Computed values

Calculations on monoclinic InBiS₂ in C2/m, monoclinic (under an applied pressure of 2 GPa) with DFT (r2SCAN) yield a volume per atom of 25.2 Å3/atom.